DFT results

According to r2SCAN, Ag2CuPtO4 (P2/m, no. 10) has an electron density of states mass of 1.2 m_e, an effective density of conduction states at 300 K of 3.3e+19 per cm³, a distance to the next conduction band of its spin of 0.28 eV, a hole mass of 2.1 m_e, a hole density of states mass of 4.0 m_e and an effective density of valence states at 300 K of 2e+20 per cm³.
According to r²SCAN+rVV10, Ca6PN2I3 (C2/m, no. 12) has an electron density of states mass of 1.4 m_e, an effective density of conduction states at 300 K of 4.3e+19 per cm³, a distance to the next conduction band of 0.31 eV, a hole mass of 11 m_e, a hole density of states mass of 14 m_e and an effective density of valence states at 300 K of 1.3e+21 per cm³.
According to r²SCAN+rVV10, BaAuPuTe3 (Cmcm, no. 63) has an electron density of states mass of 7.3 m_e, an effective density of conduction states at 300 K of 4.9e+20 per cm³, a distance to the next conduction band of its spin of 0.00 eV, a distance to the conduction bottom of the other spin of 0.76 eV, a hole mass of 0.69 m_e and a hole density of states mass of 0.45 m_e.
According to r²SCAN+rVV10, C4H16Cl2CuN4O8 (P-1, no. 2) has an electron density of states mass of 12 m_e, an effective density of conduction states at 300 K of 1.1e+21 per cm³, a distance to the next conduction band of its spin of 2.55 eV, a distance to the conduction bottom of the other spin of 2.57 eV, a hole mass of 15 m_e and a hole density of states mass of 10 m_e.